TASK run on Cs3(CO3)F (R-3c) finished: TASK-calculated energy separation between the lowest direct gap and the fundamental gap = 0.00 eV
TASK run on MgMo3S4 (P1) finished: TASK-calculated energy separation between the lowest direct gap and the fundamental gap = 0.06 eV
TASK run on Ruddlesden-Popper dibarium stannate finished: TASK-calculated energy separation between the lowest direct gap and the fundamental gap = 0.36 eV
TASK run on KCaCl3 (potassium calcium trichloride) (Pnma) finished: TASK-calculated energy separation between the lowest direct gap and the fundamental gap = 0.00 eV
TASK run on TmGaS3 (Ama2) (remark: 4f levels left out) finished: TASK-calculated energy separation between the lowest direct gap and the fundamental gap = 0.00 eV
TASK run on Sr3SnCl8 (Pm) finished: TASK-calculated energy separation between the lowest direct gap and the fundamental gap = 0.12 eV